With PBEsol, we obtain for Ba₂ZrTiO₆ [Fm3̄m, #225] (ε_biax = +0.5% in the (001) plane) an energy relative to the unstrained cell of 0.620 meV/atom and a mean in-plane stress, positive in tension of 1.746 GPa. Calculations on ordered In₀.₆₂₅Ga₀.₃₇₅Se [C2, #5] with AM05 yield a calculated smallest direct gap of 0.799 eV. Calculations on Ba2Cu2PSb [P-6m2] (-1% biaxial strain in the (0001) plane) with PET-OMat-S (machine-learned potential) yield an energy relative to the unstrained cell of 1.813 meV/atom and a mean in-plane stress, positive in tension of -1.089 GPa. Calculations on SiO₂ [I4₁/amd, #141] with BKS (force field) (remark: doubtful) yield an energy relative to the I-42d structure of -174.3 meV/atom. Calculations on CaTiGa4 [P6/mmm] with r2SCAN (remark: doubtful: it includes the strain energy of another functional's geometry) yield a formation energy of -0.36 eV per atom. Calculations on MgMn₄O₈ [R3̄m, #166] (magnetic ordering: ferromagnetic) with PBE (remark: doubtful: it includes the strain energy of another functional's geometry) yield a formation energy of -1.82 eV per atom. With PBE, we obtain for AuAgZn₂ [Fm3̄m, #225] a density of states within about 0.2 eV of the Fermi level of 0.235 states/eV per atom and a mean Fermi velocity of 14.33 10⁵ m/s. With PET-OMat-S (machine-learned potential), we obtain for PbSiC₂ [P3m1, #156] (ε_biax = -1.5% in the (101̄0) plane) a lowest optical phonon at the zone centre (negative if imaginary) of 131.9 cm⁻¹.